DFT results

formula & method & remark & result \\
\hline
melt-quenched amorphous As–S (40 at.% As and 60 at.% S) & r2SCAN+rVV10 & a learned potential made the glass & mass density 3.088 g/cm³; Young's modulus 15.0 GPa; mean coordination number 2.40; bond length averaged over all bonds 2.284 Å; ΔE$_{f}$ -0.0656 eV per atom \\
melt-quenched amorphous La$_{0.87}$Mg$_{0.13}$O$_{1.44}$ & r2SCAN+rVV10 & a learned potential made the glass & mass density 6.073 g/cm³; Young's modulus 77.7 GPa; average cation coordination number 6.15; bond length averaged over all bonds 2.416 Å; ΔE$_{f}$ -3.54 eV per atom \\
melt-quenched amorphous Sn$_{0.6}$Al$_{0.4}$O$_{1.8}$ & r2SCAN+rVV10 & a learned potential made the glass & mass density 5.587 g/cm³; Young's modulus 163 GPa; average cation coordination number 5.51; bond length averaged over all bonds 1.984 Å; ΔE$_{f}$ -2.27 eV per atom \\
melt-quenched amorphous Ge$_{0.31}$Sb$_{0.19}$Te$_{0.28}$Se$_{0.22}$ & r2SCAN with HSE06's shift & a learned potential made the glass; this method failed a lab check: Tauc gap, between like materials & computed Tauc bandgap E$_{g}$ 0.666 eV \\
amorphous Zr51Hf29Lu12Ti8 oxide & r2SCAN with HSE06's shift & a learned potential made the glass & computed Tauc bandgap E$_{g}$ 4.48 eV; refractive index (633 nm) 2.176 \\
(SnO2)0.659(In2O3)0.136(MgO)0.205 glass & r2SCAN with HSE06's shift & a learned potential made the glass & computed Tauc bandgap E$_{g}$ 2.38 eV; refractive index (633 nm) 2.057 \\
melt-quenched amorphous In$_{0.37}$Ga$_{0.32}$Zn$_{0.31}$O$_{1.34}$ & r2SCAN with HSE06's shift & a learned potential made the glass & refractive index (633 nm) 2.050 \\
melt-quenched amorphous Si$_{0.115}$As$_{0.24}$Sb$_{0.23}$Te$_{0.058}$S$_{0.357}$ & r2SCAN+D3 & a learned potential made the glass & formation energy E$_{f}$ -0.199 eV per atom \\
melt-quenched amorphous Nb$_{0.71}$La$_{0.29}$O$_{2.21}$ & r2SCAN+rVV10 & a learned potential made the glass & mass density 5.186 g/cm³; Young's modulus 77.3 GPa; average cation coordination number 6.33; bond length averaged over all bonds 2.166 Å; ΔE$_{f}$ -3.15 eV per atom \\
melt-quenched amorphous Si–C (37 at.% Si and 63 at.% C, ρ = 2.632 g/cm³) & r2SCAN+rVV10 & a learned potential made the glass & Young's modulus 249 GPa; bond length averaged over all bonds 1.819 Å; ΔE$_{f}$ 0.399 eV per atom; pressure -3.5 GPa \\
melt-quenched amorphous aluminum silicon oxynitride (Si/(Al+Si) = 0.39, N/(N+O) = 0.05) & r2SCAN with HSE06's shift & a learned potential made the glass & computed Tauc bandgap E$_{g}$ 5.82 eV; refractive index (633 nm) 1.624 \\
melt-quenched amorphous Si$_{0.55}$Y$_{0.4}$B$_{0.05}$O$_{1.775}$ & r2SCAN meta-GGA & a learned potential made the glass & static relative permittivity 9.04 \\